With PBEsol+D3, we obtain for Au2 Ba1 O4 (I41/a) (remark: doubtful: it includes the strain energy of another functional's geometry) an E_f of -1.25 eV atom⁻¹.

Calculations on Be1 Cu2 S3 Se1 Sn1 (P1) (at 20 GPa) with MS2 yield a theoretical min. direct gap of 1.272 eV.

Calculations on Hf3 Ir4 Ti1 Y2 (C222) with r²SCAN yield a density of 12.07 g cm⁻³, a mean distance to the closest neighbouring atom of 2.724 Å, a lattice parameter a of 6.210 Å, a unit-cell edge length b of 10.90 Å, a c-axis lattice parameter of 6.221 Å and an average distance from Ti to its 4 nearest neighbors of 2.595 Å.

With HSE06, we obtain for K1 O2 Rb1 Tl2 (Cm) a theoretical min. direct gap of 2.557 eV.

Calculations on Hf1 Ni5 (Cmmm) (in the HfPd5 lattice) with HSE06 (remark: doubtful; without LO-TO splitting) yield a highest Γ-point phonon frequency of 238 cm-1.

Calculations on Co1 Si2 Zr2 (C2/m) (under uniaxial strain of -3% in the [100] direction) with r²SCAN yield a maximum first-shell bond length around silicon of 2.845 Å and an average transverse strain of 0.858 %.

Calculations on Cd4 Mg1 Se5 (R3m) with PET-MAD-S 1.6 (machine-learned potential) (remark: without LO-TO splitting) yield a highest Γ-point phonon frequency of 308 cm-1.

With HSE06, we obtain for Al1 In1 Mo2 O8 (P-3m1) ((0001) biaxial strain, ε = -0.5%) a theoretical VBM–CBM gap of 4.10 eV.

Calculations on Mo1 Si8 Ti1 W2 (Cmmm) with r2SCAN+SOC yield a near-Fermi-level density of states (DOS, window half-width ≈ 0.4 eV) of 0.228 states/eV per atom.

Calculations on Ni3 Zr5 (P4/mmm) with PBEsol yield a lowest zone-center optical phonon frequency (negative if imaginary) of 51.69 cm-1.

With SCAN, we obtain for Pd5 Pt1 V2 (I4/mmm) a near-Fermi-level density of states (DOS, window half-width ≈ 0.4 eV) of 0.881 states/eV per atom, a spin polarization ratio near the Fermi energy of 61.37 % and a maximum local spin moment of 1.533 μ_B.

With PBEsol, we obtain for Cd3 Mg2 S3 Te2 (R3m) an average volume per atom of 27.6 Å³/atom.

With r2SCAN+rVV10, we obtain for Al2 Cu1 Ni1 (I-4m2) an E_f of -0.38 eV atom⁻¹.

Calculations on Ti3Pt2Si (P4/mmm) with LDA yield a near-Fermi-level density of states (DOS, window half-width ≈ 0.2 eV) of 0.870 states/eV per atom.

Calculations on Mn4 Sc1 Ti1 (F-43m) with PET-OMat-S (machine-learned potential) yield an isotropic shear modulus μ (Hill approximation) of 29.53 GPa, a Young's modulus (Voigt–Reuss–Hill average) of 83.62 GPa, a C11 of 205.5 GPa, a C12 of 145.7 GPa, a C44 of 29.28 GPa and a Poisson's ratio (Hill) of 0.416.

Calculations on N3 Y1 Zr2 (P-3m1) with HSE06 yield an average volume per atom of 12.6 Å³/atom.